Simulation summary

* MgTa2O6 (magnesium tantalate) [P42/mnm]: r2SCAN electronic part of the relative permittivity at the r²SCAN level 4.68